DFT results

DFT-LDA predicts that Cu4OCl2 [I4/mmm] (under 6 GPa) (remark: doubtful: so small a gap may close between the k-points) has a calculated band gap of 0.07 eV.
DFT (PBE) gives ordered Ge0.25Si0.75 [P3m1] (+3% (0001) biaxial strain, out-of-plane dimension fixed) a calculated band gap of 0.21 eV.
HSE06 hybrid DFT predicts that BaSc2B2O7 [R32] has a calculated band gap of 5.74 eV.
As measured, unstrained NaNO2 (Imm2) has an optical gap of 3.14 eV (293 K). PBE+D3 predicts that ferroelectric NaNO2 (uniaxial [010] strain of +2%, laterally clamped) has a calculated band gap of 2.46 eV.
DFT (PBEsol) predicts that Pb2HfNbO6 [P4mm] has a calculated band gap of 0.00 eV.
DFT (PBE) predicts that GaAlS3 [Cc] (ε_biax = +0.75% in the (001) plane) has a calculated band gap of 2.31 eV.
DFT (PBE) predicts that PbSnSe2 [P4/mmm] has a calculated band gap of 0.00 eV.
RPBE gives a 2D sheet of CuI a calculated band gap of 2.29 eV.
HSE06@PBE predicts that a 2D sheet of MgZnPI has a calculated band gap of 1.81 eV.
DFT (PBEsol) predicts that CrTi4NbN6 [P-3m1] (+0.5% [0001] uniaxial strain) has a calculated band gap of 0.00 eV.
r2SCAN meta-GGA gives KIn2CP [P4mm] (ε_biax = -2.25% in the (110) plane) a calculated band gap of 0.00 eV.
PBE+D3(BJ) predicts that ordered AlTe0.5Se0.25S0.25 [Pm] has a calculated band gap of 0.99 eV.